Q: What does transition-state theory on rev-vdW-DF2//r²SCAN+rVV10 give for the reaction C2F3O2* + H2 → CF3COOH + H* at a full inhibitor layer of CF3COOH (bound by CF3COOH → C2O2F3* + ½ H2; 5.6 per nm²) on clean TiN(100) (1.78 nm² cell, gas at 10 Pa) (remark: r2SCAN+rVV10 missed its lab check on layers' densities and losses; a higher saddle may lie on the way)?
A: The Arrhenius activation energy of the reaction from the adsorbed state (250 °C) is 1.68 eV, the log10 of the rate constant of the reaction from the adsorbed state in s⁻¹ (250 °C) is -7.3, the log10 of the reverse rate constant in s⁻¹ (250 °C) is 12.6 and the log10 of the reaction probability per collision (250 °C) is -22.1.